compound  system  method  remark  result
gas-phase transition state leading from RhH(CO)3 and Cl2 to the oxidative-addition product RhHCl2(CO)3  singlet pathway  ωB97X-D3(BJ)  spin-contaminated  breaking Cl–Cl bond length 2.18 Å; MBO(Cl–Cl) for the bond being broken 0.78; bond-forming Rh···Cl distance 2.76 Å; BO_Mayer(Rh–Cl) of the forming bond 0.32
encounter complex of MoCl4 and Cl2 en route to the oxidative-addition product MoCl6 in the gas phase  on the triplet surface  ωB97X-D3(BJ)  -  length of the chlorine–chlorine bond that breaks during the reaction 1.98 Å; Mayer bond index of the scissile Cl–Cl bond 1.09; r(Mo–Cl) for the shorter of the bonds formed in the reaction 2.72 Å; Mayer bond order of the shorter Mo-Cl bond formed in the reaction 0.30; internuclear distance R(Mo–Cl) for the longer bond formed on going from reactants to products 3.82 Å; bond order from Mayer analysis of the longer Mo–Cl bond formed on going from reactants to products 0.02
the reactant complex of the gas-phase oxidative addition TaHCp2 + Cl2 → TaHCp2Cl2  triplet  ωB97X-D3(BJ)  -  length of the chlorine–chlorine bond that breaks during the reaction 1.98 Å; Mayer bond index of the scissile Cl–Cl bond 1.10; r(Ta–Cl) for the shorter of the bonds formed in the reaction 4.13 Å; Mayer bond order of the shorter Ta-Cl bond formed in the reaction 0.00; internuclear distance R(Ta–Cl) for the longer bond formed on going from reactants to products 4.19 Å; bond order from Mayer analysis of the longer Ta–Cl bond formed on going from reactants to products 0.00
encounter complex of PtCl2(CO) and Cl2 en route to the oxidative-addition product PtCl4(CO) in the gas phase  total electron spin 0  ωB97X-D3(BJ)  -  length of the chlorine–chlorine bond that breaks during the reaction 1.98 Å; Mayer bond index of the scissile Cl–Cl bond 1.08; r(Pt–Cl) for the shorter of the bonds formed in the reaction 2.40 Å; Mayer bond order of the shorter Pt-Cl bond formed in the reaction 0.40; internuclear distance R(Pt–Cl) for the longer bond formed on going from reactants to products 3.65 Å; bond order from Mayer analysis of the longer Pt–Cl bond formed on going from reactants to products 0.00